Mn$_2$Pd$_{12}$BiSb (space group I4/mmm, No. 139) | r²SCAN | electronic density of states near the Fermi level (within about 0.4 eV) 0.611 states/eV per atom | spin polarization P close to the Fermi level -1.79 % | largest on-site spin moment 4.208 μB | mixing energy relative to MnPd$_6$Bi and MnPd$_6$Sb in the P4/mmm structure 2.264 meV per atom
AlB2-type YB$_2$, Y-site Ca, 1 of 8 replaced | TM | electronic density of states near the Fermi level (within about 0.4 eV) 0.329 states/eV per atom
ordered Cu$_3$In$_{0.5}$Ga$_{0.5}$ (space group P-6m2, No. 187), Cu-site Pd (site 1 of 2), 1 of 36 replaced | GGA-PBEsol | electronic density of states near the Fermi level (within about 0.4 eV) 0.300 states/eV per atom
Hf$_4$Zr$_2$CO$_2$ (space group C2/m, No. 12) | LDA | electronic density of states near the Fermi level (within about 0.4 eV) 0.766 states/eV per atom
LiAgCu$_{16}$ (space group C2/m, No. 12) | r2SCAN+SOC | electronic density of states near the Fermi level (within about 0.4 eV) 0.286 states/eV per atom
Sc$_8$Si$_3$Te$_4$Se (space group R-3m, No. 166), Sc-site Mo (next to 3 Si and 3 Te), 1 of 16 replaced | r²SCAN | electronic density of states near the Fermi level (within about 0.4 eV) 0.387 states/eV per atom
Re$_3$P$_4$ (space group P-1, No. 2), Re-site W (11-fold site), 1 of 15 replaced | SOGGA | electronic density of states near the Fermi level (within about 0.4 eV) 0.410 states/eV per atom
Au$_3$InSnBi (space group R3, No. 146) | r²SCAN | electronic density of states near the Fermi level (within about 0.4 eV) 0.399 states/eV per atom
La$_2$Ir$_4$CuGa$_3$ (space group P-4m2, No. 115), neutral missing Ga atom (4-fold site), simulation box of 30 atoms | r2SCAN+SOC | electronic density of states near the Fermi level (within about 0.4 eV) 0.508 states/eV per atom
Pd$_8$In$_2$Bi (space group Cmmm, No. 65), In-site Zn, 1 of 6 replaced | HISS | electronic density of states near the Fermi level (within about 0.4 eV) 0.217 states/eV per atom
Ag$_3$AsO$_4$ (space group P-43n, No. 218), As-site Ta, 1 of 4 replaced | HSE | electronic density of states near the Fermi level (within about 0.4 eV) 0.001 states/eV per atom
AuCuSn$_2$ (space group P-3m1, No. 164) | r²SCAN | electronic density of states near the Fermi level (within about 0.4 eV) 0.307 states/eV per atom
ScCoFeSi$_2$ (space group I-4m2, No. 119), Fe-site Os, 1 of 5 replaced | LDA | electronic density of states near the Fermi level (within about 0.4 eV) 0.607 states/eV per atom
Sc$_3$CoAl$_3$Sn$_2$ (space group P31m, No. 157), neutral C interstitial defect, simulation box of 27 atoms | HISS | electronic density of states near the Fermi level (within about 0.4 eV) 0.287 states/eV per atom
anti-ThCr2Si2-type Gd$_2$BiO$_2$ | TASK | electronic density of states near the Fermi level (within about 0.4 eV) 0.115 states/eV per atom | spin polarization P close to the Fermi level -1.91 % | largest on-site spin moment 6.750 μB
ordered Ba$_{0.5}$Sr$_{0.5}$RuO$_3$ (space group P6$_3$/mmc, No. 194) | GGA-PBEsol | electronic density of states near the Fermi level (within about 0.4 eV) 0.597 states/eV per atom